Computed values

At the vdW-DF-C09 level, the (110) facet of alpha-tungsten disilicide (11.4 Å thick layer) shows a work function φ of 4.33 eV. When WSi2 (I4/mmm) is measured, the work function is 4.62 eV.

At the GGA-PBE level, the (11-20) surface of TaVN2 [P-6m2] (7.2 Å film) shows a work function φ of 4.26 eV.

According to GGA-PBEsol, the (110) surface of SrZn2N2 [P2/m] (10.2 Å film) has a work function φ of 3.25 eV.

At the GGA-PBEsol level, the (100) facet of tetragonal diplatinum silicide (9.8 Å thick layer) shows a work function φ of 5.30 eV. As measured, Pt2Si (I4/mmm) has a work function of 5.6 eV (approximate mid-value of reported values).

At the GGA-PBE level, the (001) facet of iridium oxide (IrO2) [P42/mnm, No. 136] (8.0 Å thick layer) shows a work function φ of 5.00 eV.

At the GGA-PBE level, the (100) facet of MnP-type nickel monosilicide [Pnma, No. 62] (13.0 Å thick layer) shows a work function φ of 4.86 eV. Measurements on NiSi (Pnma) find a work function of 4.84 eV (approximate value).

At the GGA-PBE level, the (110) facet of rock salt lanthanum arsenide [Fm-3m, No. 225] (10.9 Å thick layer) shows a work function φ of 3.34 eV.

At the GGA-PBE level, the (100) facet of NiFe4 [C2/m, No. 12] (5.8 Å thick layer) shows a work function φ of 4.04 eV.

At the GGA-PBE level, the (11-20) facet of NiTeSe [P3m1, No. 156] (7.4 Å thick layer) shows a work function φ of 4.73 eV.

At the GGA-PBEsol level, the (110) facet of B2 ruthenium monosilicide (16.5 Å thick layer) shows a work function φ of 5.04 eV.

At the RPBE level, the (100) surface of CuMgS2 [C2/m] (6.7 Å film) shows a work function φ of 5.13 eV.

At the GGA-PBE level, the (010) facet of ZrCs2PAs [Immm, No. 71] (10.7 Å thick layer) shows a work function φ of 2.83 eV.